DFT results

Formula, Case, Theory, Remark, Result
"Si(100)-p(2×2) + 1.7 H/nm², adsorbed on the bare buckled-dimer surface", "reaction H(g) → H(surface), 1.18 nm² supercell", RPBE//r²SCAN+rVV10, r2SCAN+rVV10 missed its lab check on metals, mean ΔE_rxn from zero up to this coverage -3.13 eV
gas-phase dissociative ionization e⁻ + GaH2Ph → GaH2⁺ + Ph + 2 e⁻, -, r²SCAN-D4//ωB97X-D3(BJ), not checked against measurements, thermochemical threshold at 0 K 10.61 eV